We ran r2SCAN+rVV10 on the reaction Ti-O + CH3OH → Ti-OCH3 + H-O of one molecule with one Ti-O bond in amorphous TiO2 (at one 1.84 Å bond picked for a low transition state, with the attacked Ti bonded to 6 O, and the leaving O to 2 Ti at an angle of 101° to the bond) (remark: a learned potential made the glass; other bonds change too; includes a lasting rearrangement of the glass) and found that its zero-point correction to the energy of the molecule beside the bond before it reacts (relative to the free gas and the empty glass) is 0.13 eV, its zero-point correction to the transition-state energy (relative to the free gas and the empty glass) is 0.10 eV and its zero-point correction to the reaction energy (from the free gas and the empty glass) is 0.09 eV. We ran r2SCAN with a full core hole on an O atom (neighbours Zn at 1.99 Å (which has 4 O), In at 2.11 Å (6 O), In at 2.12 Å (5 O); 3.23 Å from the defect) at an O vacancy (charge 0; the missing O was bonded to 3 In and 1 Zn; nearest metals In at 2.0 Å, In at 2.2 Å, In at 2.5 Å, Zn at 3.3 Å and In at 3.5 Å) in a-InZnO (In:Zn = 5:1) (spectral broadening 1 eV, measured ZnO peak used as the energy calibration standard) (remark: not checked against measurements; a learned potential made the glass; it may ionize in a larger cell) and found that its peak cross-section of the O K-edge absorption (1st of 4 peaks) is 1.15 Mb, its peak cross-section of the O K-edge absorption (2nd of 4 peaks) is 0.67 Mb, its peak cross-section of the O K-edge absorption (3rd of 4 peaks) is 0.57 Mb and its peak cross-section of the O K-edge absorption (4th of 4 peaks) is 0.46 Mb. We ran HSE on a defect pair of fluorine at the oxygen position and yttrium at the hafnium position in monoclinic HfO<sub>2</sub> (#14) (charge +1, spin 1/2, on the O site with 3 Hf at a mean 2.08 Å, about C1 symmetry, nucleus: O with 3 Hf at 2.06 to 2.17 Å, 2.51 Å from the atom with the most spin) and found that its net p spin on the atom (in its PAW sphere) is 0.154 electrons. We ran r2SCAN-D4/SMD//B3LYP-D4 on the aqueous oxidation of the Ge-Si bond of Ge(SiH3)2(OH)-SiH3 (a cluster model of SiGe) by H2O2 with F⁻ (3 further explicit waters, etchant at 1 mol/L, its parts already together, multistep oxidation) (remark: this method missed its lab check) and found that its Gibbs energy of the fourth intermediate relative to the separated reactants (with the bond broken and nothing in its place, 25 °C) is 35.0 kJ/mol, its Gibbs energy of the fifth transition state relative to the separated reactants (Ge-O forms, O-O breaks and 3 H transfers, 25 °C) is 41.9 kJ/mol and its Gibbs energy of the product complex relative to the separated reactants (25 °C) is -417.5 kJ/mol.